DFT results

We ran LAK on r²SCAN geometries on a Ga atom (bonded to 4 O at 1.84 to 1.92 Å) in non-crystalline Ga-Zn oxide of metal composition Ga:Zn = 2:1 (non-defective cell, melt-quench realization 5) (remark: such values missed their lab check; a learned potential made the glass) and found that its quadrupole coupling C_Q of ⁷¹Ga is -12.7 MHz.

When a Ga atom (bonded to 4 O; 3.91 Å from the defect) at an O vacancy (charge 0; the missing O was bonded to 3 Ga; nearest metals Ga at 1.6 Å, Ga at 1.7 Å, Ga at 2.1 Å, Zn at 2.8 Å and Ga at 3.0 Å) in non-crystalline Ga-Zn oxide of metal composition Ga:Zn = 5:1 is calculated with LAK on r²SCAN geometries (remark: such values missed their lab check; a learned potential made the glass), the quadrupole coupling C_Q of ⁷¹Ga is 14.7 MHz.